According to PET-OMAD-S (machine-learned potential), the neutral aluminum vacancy (VAl) in orthorhombic Pt2CuAl (No. 47) (32-atom supercell, referenced to the pure elements) has a defect formation energy of 3.12 eV.